Crystal	Symmetry	Case	measured	Method	Remark	Result
ordered Sn$_{0.5}$Ge$_{0.5}$O$_2$	P2$_1$/c, no. 14	-	-	HISS	-	ω$_{max}$(Γ) of the simulation cell 770.5 cm⁻¹; mixing energy relative to SnO$_2$ and GeO$_2$ in the Pa$\bar{3}$ structure -0.249 meV per atom
hexagonal yttrium disilicide	-	+1.6% [0001] uniaxial strain	unstrained YSi2 (phase not stated): band gap 0 eV (metallic, no gap)	DFT (PBEsol)	-	computed band gap 0.00 eV
Ag$_2$NiO$_2$	R$\bar{3}$m, no. 166	-	-	DFT (PBEsol)	-	density of electronic states g(E) within roughly 0.2 eV on either side of the Fermi level 0.525 states/eV per atom; degree of spin polarisation around E$_F$ 51.41 %; maximum local spin moment 0.426 μB
BaMn$_2$PbGe	Cmcm, no. 63	-	-	PBEsol+SOC	not the ground state	density of electronic states g(E) within roughly 0.4 eV on either side of the Fermi level 0.809 states/eV per atom; maximum local spin moment 3.317 μB; largest single-atom μ$_{orb}$ (magnitude) 0.046 μB
CaLaPt$_2$As$_2$	P$\bar{3}$m1, no. 164	-	-	DFT (PBEsol)	-	volume 21.4 Å^3/atom
Na$_2$CsNbO$_4$	I$\bar{4}$2m, no. 121	(001)-plane biaxial strain: -1%	-	r2SCAN+D3(BJ)	-	strain energy per atom 1.094 meV per atom; direction-averaged in-plane stress σ$_{ip}$ (positive for tension) -1.010 GPa
TaZrV$_2$N$_4$	Pmm2, no. 25	-	-	DFT (r2SCAN)	-	λ 0.381; electron MFP at room temperature 3.347 nm
BaAuPb$_3$	I4mm, no. 107	-	-	DFT (PBEsol)	-	density of electronic states g(E) within roughly 0.2 eV on either side of the Fermi level 0.367 states/eV per atom; polycrystalline shear modulus in the Voigt-Reuss-Hill approximation 9.76 GPa; Young's modulus (Voigt–Reuss–Hill average) 27.41 GPa; elastic modulus C$_{11}$ 57.42 GPa; elastic modulus C$_{12}$ 46.56 GPa; elastic modulus C$_{13}$ 38.57 GPa
Mg$_2$ZnP$_2$	P3m1, no. 156	-	-	hybrid DFT (HSE06)	doubtful: it includes the strain energy of another functional's geometry	ΔE$_f$ -0.60 eV/atom
CsSnH	Ama2, no. 40	under +1.5% shear between [010] and [100]	-	GW (G₀W₀@r2SCAN)	-	computed band gap 1.47 eV
Al$_3$PSb$_2$	P3m1, no. 156	-1.6% [0001] uniaxial strain	-	DFT (PBEsol)	-	strain energy per atom 2.271 meV per atom; tension-positive uniaxial stress -1.699 GPa
GaBP$_2$	R3m, no. 160	(10$\bar{1}$0)-plane biaxial strain: +0.5%	-	PBEsol on HSE06 bands + SOC	doubtful	p-type carrier mobility at room temperature, perpendicular to the plane of applied strain 1081 cm2/V·s
Mg$_2$ZrRh$_4$Ge	P4/mmm, no. 123	-	-	OFR2	-	density of electronic states g(E) within roughly 0.2 eV on either side of the Fermi level 0.262 states/eV per atom
CsRb$_2$VO$_4$	I$\bar{4}$2m, no. 121	at a pressure of 2.5 GPa	-	DFT (r2SCAN)	-	a-axis length 6.623 Å; lattice parameter c 7.463 Å; crystallographic density D$_x$ 4.249 g/cc; average nearest-neighbour interatomic distance 2.127 Å; mean distance between the cesium site and the 4 closest atoms 3.103 Å
Zr$_2$Pt$_2$PbSi	R3m, no. 160	-	-	DFT (r2SCAN)	-	harmonic average of the effective mass of holes over crystal directions 0.423 m0
ordered In$_{0.2}$Al$_{0.8}$P	R3m, no. 160	-	-	DFT (r2SCAN)	-	a-axis length 3.927 Å; lattice parameter c 48.19 Å; crystallographic density D$_x$ 2.922 g/cc; average nearest-neighbour interatomic distance 2.380 Å; d$_{min}$(In–first shell) 2.480 Å; largest In–ligand distance in the first coordination shell 2.550 Å